First-principles data

r²SCAN predicts that neutral Ga(Rh) (4-fold site) in tetragonal Ga₄NiRh₃Ca₂ [P-4m2] (30-atom supercell) has a DOS within ~0.4 eV of E_F of 0.452 states/eV per atom.
PBEsol predicts that monoclinic Ga₂AlLi₃O₆(010) surface [Cm] (t_film = 4.6 Å) has a surface energy γ of 0.90 J m⁻².
HSE06 gives neutral V(O) (site 1 of 2) in monoclinic barium carbonate [P2₁/m] (40-atom supercell) a mean outward relaxation of the nearest neighbours around the defect of -0.209 Å and a maximum atomic displacement in the host lattice of 0.216 Å.
HSE06 predicts that monoclinic TlMgCsTe₂ [C2/m] has a calculated electronic band gap of 1.98 eV.